Calculated properties

FeBiO$_3$ (R3m) | MS-B86bl | net magnetic moment 1.00 μB per atom [lab value: FeBiO3 (perovskite): saturation moment per atom 0.01 μB (in a saturating field, 5 K, weak ferromagnetism of canted antiferromagnet, epitaxial film, SQUID magnetometry)]
Pb$_2$Rh$_3$S$_2$ (R-3m), biaxially strained by -0.8% in the (0001) plane | r²SCAN | density of states within about 0.2 eV of the Fermi level 0.500 states/eV per atom | energy relative to the unstrained cell 1.301 meV/atom | mean in-plane stress, positive in tension -1.570 GPa
Pd$_2$GdSi$_2$ (I4/mmm), under uniaxial strain of -1.5% in the [001] direction | HSE03 | volume 17.2 Å³ per atom
Tl$_2$SeCl$_4$Br$_2$ (I4/mmm), +3% biaxial (001) strain at constant perpendicular cell length | SCAN | computed smallest direct gap 2.834 eV